First-principles data

r2SCAN+rVV10 predicts that TlMgSbTe3 (P21/m) has a minimum Mg–Te interatomic distance of 2.79 Å, a minimum Sb–Te interatomic distance of 2.87 Å and a minimum Tl–Te interatomic distance of 3.38 Å.